First-principles data

Zn6ScY (space group P4/mmm, tetragonal), neutral missing Zn atom (v_Zn) (next to 2 Sc, 4 Y and 8 Zn), 32-atom simulation cell; HSE03; near-Fermi-level density of states (DOS, window half-width ≈ 0.4 eV) 0.283 states/eV per atom
Cs2Cd2SnTe4 (space group C2/m), (010) surface, 4.6 Å film; MS-PBEl; ionization potential 4.17 eV
CaMgTe2Mo2O12 (space group P-4, tetragonal); DD-r2SCANH; calculated energy band gap 4.93 eV
YNaP2O7 (space group P21, monoclinic), P-site Sb (Sb_P) (site 1 of 2), 1/8 substitution; HSE06; substitution energy E_sub 5.42 eV
AlGaP2Te4Se4 (space group P1); GGA-PBEsol; aggregate compressional wave velocity VP 2.796 km s⁻¹; transverse elastic wave velocity in the polycrystal 1.603 km s⁻¹; θD^el 174.1 K
GaNiPdMn (100) (space group I-4m2, tetragonal), 3.8 Å thick film; HISS; near-Fermi-level density of states (DOS, window half-width ≈ 0.2 eV) 0.390 states/eV per atom; highest spin magnetic moment among all atomic sites 4.517 Bohr magnetons
Al3Mn (100) (space group P42/mnm, tetragonal), 15.5 Å thick film; r2SCAN+rVV10; electron work function 3.78 eV
Ti2Nb3N5 (space group C2/m), (100) surface, 10.2 Å film; r²SCAN; calculated energy band gap 0.00 eV
In2AuBaGe (100) (space group I4mm, tetragonal), 7.0 Å thick film; HSE06; electron work function 3.66 eV
CuAg2SbTe4 (100) (space group I-42m, tetragonal), 15.5 Å thick film; GGA-PBEsol; calculated energy band gap 0.00 eV
Zr3MgN (space group Pm-3m, cubic), Zr-site Bi (Bi_Zr), 1/24 substitution; PET-OMat-S (machine-learned potential); substitution energy E_sub 2.77 eV
Mo4Co4GeSi3 (space group C2); r²SCAN; lattice parameter a 4.821 Å; cell length b 8.215 Å; lattice parameter c 7.427 Å
Sc5Sb3PSe (space group Cm, monoclinic); r²SCAN; calculated energy band gap 0.00 eV
ZrNb3Al2C2 (space group P3m1), (11-20) surface, 7.8 Å film; optB88-vdW; electron work function 3.16 eV
Zr2HfSTe5 (space group Cm, monoclinic); TM; near-Fermi-level density of states (DOS, window half-width ≈ 0.2 eV) 0.217 states/eV per atom
Ir3CuAg2Ni (space group Cm, monoclinic); MACE-MPA-0 (machine-learned potential); formation energy from the elements 0.36 eV atom⁻¹